We ran r²SCAN with half a core hole on an O atom (neighbours Ga at 1.84 Å (which has 4 O), Zn at 2.04 Å (3 O), Zn at 2.06 Å (4 O), Zn at 2.10 Å (5 O); 2.65 Å from the defect) at an O vacancy (charge 0; the missing O was bonded to 1 Ga and 2 Zn; nearest metals Ga at 1.5 Å, Zn at 1.6 Å, Zn at 2.5 Å, Ga at 3.2 Å and Ga at 3.5 Å) in amorphous Ga-Zn oxide (Ga:Zn = 5:1) (remark: such values missed their lab check; a learned potential made the glass) and found that its shift of the onset of the O K-edge absorption (relative to the same atom without the defect) is 0.03 eV and its shift of the centroid of the O K-edge absorption (relative to the same atom without the defect) is -0.13 eV.
We ran LAK with a full core hole on r²SCAN geometries on an O atom (of a hydroxyl; neighbours Ga at 1.96 Å (which has 4 O), In at 2.20 Å (6 O), In at 2.49 Å (6 O); H at 0.982 Å; 0.98 Å from the defect) at interstitial H (charge +1; as a hydroxyl; nearest metals Zn at 2.4 Å, Ga at 2.5 Å, Ga at 2.6 Å, In at 2.8 Å and In at 3.0 Å) in amorphous InGaZnO₄ with a low mass density of 4.75 g cm⁻³ (remark: such values missed their lab check; a learned potential made the glass; includes a lasting rearrangement of the glass) and found that its shift of the onset of the O K-edge absorption (relative to the same atom without the defect) is 2.10 eV and its shift of the centroid of the O K-edge absorption (relative to the same atom without the defect) is 1.35 eV.
We ran r²SCAN with half a core hole on an O atom (neighbours Ga at 1.98 Å (which has 4 O), Ga at 2.08 Å (5 O), In at 2.24 Å (5 O), In at 2.29 Å (5 O); 2.19 Å from the defect) at an O vacancy (charge +2; the missing O was bonded to 2 In and 1 Ga; nearest metals In at 2.3 Å, Ga at 2.3 Å, In at 2.4 Å, Ga at 3.2 Å and In at 3.4 Å) in amorphous indium-gallium oxide (3:1 In:Ga) (remark: such values missed their lab check; a learned potential made the glass; includes a lasting rearrangement of the glass) and found that its shift of the onset of the O K-edge absorption (relative to the same atom without the defect) is -0.28 eV and its shift of the centroid of the O K-edge absorption (relative to the same atom without the defect) is -0.48 eV.
When an O atom (neighbours Ga at 1.94 Å (which has 4 O), In at 2.22 Å (5 O), In at 2.22 Å (5 O), In at 2.30 Å (6 O); 1.67 Å from the defect) at an O vacancy (charge +2; the missing O was bonded to 2 In, 1 Ga and 1 Zn; nearest metals In at 2.0 Å, Ga at 2.1 Å, In at 2.6 Å, Zn at 2.8 Å and Zn at 3.2 Å) in a-InGaZnO (In:Ga:Zn = 3:1:2) is calculated with r²SCAN with half a core hole (remark: such values missed their lab check; a learned potential made the glass; includes a lasting rearrangement of the glass), the shift of the onset of the O K-edge absorption (relative to the same atom without the defect) is 0.29 eV and the shift of the centroid of the O K-edge absorption (relative to the same atom without the defect) is -0.46 eV.
When an O atom (neighbours Ga at 1.93 Å (which has 4 O), Ga at 1.97 Å (4 O), Zn at 2.05 Å (4 O), Ga at 2.08 Å (4 O); 2.69 Å from the defect) at an O vacancy (charge +2; the missing O was bonded to 2 Ga and 2 Zn; nearest metals Ga at 2.1 Å, Zn at 2.4 Å, Zn at 2.8 Å, Ga at 3.0 Å and Zn at 3.4 Å) in amorphous Ga-Zn oxide (Ga:Zn = 1:2) is calculated with r²SCAN with a full core hole (remark: such values missed their lab check; a learned potential made the glass; includes a lasting rearrangement of the glass), the shift of the onset of the O K-edge absorption (relative to the same atom without the defect) is -0.14 eV and the shift of the centroid of the O K-edge absorption (relative to the same atom without the defect) is -0.27 eV.
We ran LAK with a full core hole on r²SCAN geometries on an O atom (of a hydroxyl; neighbours Zn at 2.01 Å (which has 4 O), Zn at 2.06 Å (4 O), Zn at 2.10 Å (4 O); H at 0.968 Å; 0.97 Å from the defect) at interstitial H (charge +1; as a hydroxyl; nearest metals Zn at 2.6 Å, Zn at 2.6 Å, Zn at 2.7 Å, Zn at 3.1 Å and Ga at 3.4 Å) in amorphous gallium-zinc oxide (1:5 Ga:Zn) (remark: such values missed their lab check; a learned potential made the glass; includes a lasting rearrangement of the glass) and found that its shift of the onset of the O K-edge absorption (relative to the same atom without the defect) is 1.87 eV and its shift of the centroid of the O K-edge absorption (relative to the same atom without the defect) is 0.63 eV.
We ran LAK with a full core hole on r²SCAN geometries on an O atom (of a hydroxyl; neighbours Zn at 1.89 Å (which has 4 O), Zn at 2.04 Å (5 O), In at 2.30 Å (6 O); H at 0.970 Å; 0.97 Å from the defect) at interstitial H (charge +1; as a hydroxyl; nearest metals Zn at 2.3 Å, Zn at 2.4 Å, Ga at 2.5 Å, In at 2.9 Å and In at 2.9 Å) in amorphous In-Ga-Zn oxide (In:Ga:Zn = 2:1:3) (remark: such values missed their lab check; a learned potential made the glass) and found that its shift of the onset of the O K-edge absorption (relative to the same atom without the defect) is 1.81 eV and its shift of the centroid of the O K-edge absorption (relative to the same atom without the defect) is 1.03 eV.
When an O atom (of a hydroxyl; neighbours Ga at 1.92 Å (which has 4 O), Zn at 2.01 Å (4 O), Zn at 2.18 Å (4 O); H at 0.985 Å; 0.98 Å from the defect) at interstitial H (charge +1; as a hydroxyl; nearest metals Ga at 2.4 Å, Zn at 2.5 Å, Ga at 2.7 Å, Ga at 2.8 Å and Zn at 2.8 Å) in amorphous gallium-zinc oxide (2:1 Ga:Zn) is calculated with r²SCAN with half a core hole (remark: such values missed their lab check; a learned potential made the glass), the shift of the onset of the O K-edge absorption (relative to the same atom without the defect) is 2.52 eV and the shift of the centroid of the O K-edge absorption (relative to the same atom without the defect) is 1.32 eV.